Calculated properties

## CdSrICl<sub>3</sub> (R3m)
TASK results
harmonic mean of the directional hole effective masses: 1.032 mₑ

## Ca<sub>2</sub>MgAl<sub>2</sub>Se<sub>6</sub> (P1)
optPBE-vdW results
remark: doubtful
harmonic mean of the directional hole effective masses: 1.731 mₑ

## ordered Al<sub>0.5</sub>Ga<sub>0.5</sub>S (Cm)
SG4 results
harmonic mean of the directional hole effective masses: 1.336 mₑ

## Ag<sub>3</sub>NbSe<sub>3</sub>Te (R3m)
GGA-PBEsol results
harmonic mean of the directional hole effective masses: 0.532 mₑ
G<sub>H</sub>: 12.51 GPa
VRH-averaged elastic modulus E: 32.27 GPa
C<sub>11</sub>: 44.15 GPa
C<sub>12</sub>: 17.04 GPa